With PET-MAD-S 1.6 (machine-learned potential), we obtain for Nb<sub>5</sub>W<sub>4</sub>Al [P4/mmm] a K<sub>0</sub> of 165 GPa.